Calculated properties

Q: What does r²SCAN give for a CuCd2(PO4)2(0 0 1) slab [P-1, No. 2] (O termination above O and Cd)?
A: The local moment on the copper atoms nearest the surface is 0.69 Bohr magnetons.

Q: What does r²SCAN with HSE06 band edges give for phosphorus on the arsenic site in ordered ZnGeAs0.5P1.5 [C2, No. 5] (in the growth that favours it most)?
A: The formation energy with the Fermi level at midgap is -0.04 eV.

Task: estimate the HSE result for interstitial Sc in ScOCl [Pmmn] (remark: further charges may be stable).
Answer: (+3/+2) level relative to the valence band maximum 3.12 eV, (+3/+2) level's depth below the conduction band minimum 2.88 eV, (+2/+1) level relative to the valence band maximum 4.56 eV, (+2/+1) level's depth below the conduction band minimum 1.44 eV, (+1/0) level relative to the valence band maximum 5.39 eV and (+1/0) level's depth below the conduction band minimum 0.61 eV

Task: estimate the HSE result for sulfur on the nitrogen site in Hf2N2S [Immm, No. 71].
Answer: (-2/-3) level relative to the valence band maximum 3.15 eV and (-2/-3) level's depth below the conduction band minimum 0.06 eV

Task: estimate the r²SCAN result for a random substitutional alloy of TiIr0.75Zn2.25 [Pm-3m, No. 221].
Answer: mean magnitude of m_s(Ti) inside atomic spheres 0.24 Bohr magnetons

Q: What does r²SCAN give for a rutile ZnF2(1 0 0) slab (F termination above Zn)?
A: The height of occupied surface states above the valence-band maximum (VBM) is 0.12 eV and the isotropic surface stress f (tensile positive) is 0.9 N/m.

Q: What does r²SCAN+U give for a WOF3(1 0 1) slab [P212121, No. 19] (F termination above half a plane of F, F, F and W)?
A: The local moment on the tungsten atoms nearest the surface is 0.42 Bohr magnetons.

Task: estimate the r²SCAN with HSE06 band edges result for iron on the gallium site in ordered In0.5Ga1.5O3 [P-1, No. 2] (site 2i at 0.42 0.69 0.82).
Answer: (+2/+1) level relative to the valence band maximum 0.80 eV, (+2/+1) level's depth below the conduction band minimum 2.96 eV, (+1/0) level relative to the valence band maximum 1.28 eV and (+1/0) level's depth below the conduction band minimum 2.48 eV